Simulation summary

## GaTi2N, (11-20)-cut slab, about 9 Å thick (on the ordered crystal's own axes), with Hf for the outermost Ti
HSEsol results
remark: doubtful: this k-mesh is coarse for a metal
work function: 3.37 eV

## C54-TiSi2
HSE06 hybrid DFT results
calculated band-gap energy: 0.00 eV
expt.: band gap = 0 eV (face-centred orthorhombic, a metal, no gap)

## Bi7In8P in Imm2, #44
r2SCAN meta-GGA results
formation enthalpy: -0.02 eV atom⁻¹

## Sr2SnO4 in Cmce, (110) surface, 13.0 Å film
WC results
IP: 5.02 eV

## BaMgB2O5 in C2, La substituting for Ba, 1 in 6
optB86b-vdW results
remark: doubtful: it includes the strain energy of another functional's geometry
ΔE_sub: 1.49 eV

## HfBaAs2(11-20) surface in R-3m, #166, 4.0 Å film
r2SCAN meta-GGA results
IP: 3.98 eV

## SnZrSe4 in P2/c, #13
HSE06+D3 results
unit-cell parameter a: 6.394 Å
lattice parameter b: 7.671 Å
unit-cell parameter c: 6.567 Å
D_calc: 5.422 g/cc
⟨d_NN⟩: 2.648 Å
lattice parameter β (conventional cell): 90.86 °

## TaW2Mo2 in R-3m, Hf substituting for W, 1 in 14
DFT (PBEsol) results
remark: doubtful
ΔE_sub: 0.11 eV

## Ir3Ru in Pm-3m, #221, Ir_{Ru}^{0} center, 32-atom cell, Ru-rich
DFT (PBEsol) results
remark: doubtful
defect formation energy: 0.24 eV

## MoZr2Mg(110) surface in P4/mmm, #123, 4.8 Å film
DFT (PBEsol) results
work function: 3.96 eV

## ordered HgSe0.5Te0.5 in P3m1, #156, Br_{Te} center (site 1 of 3), 1 in 9
r2SCAN meta-GGA results
ΔE_sub: -0.32 eV

## Pd6Cu2Co in Immm, #71
DFT (PBEsol) results
magnetization M: 0.37 μB/atom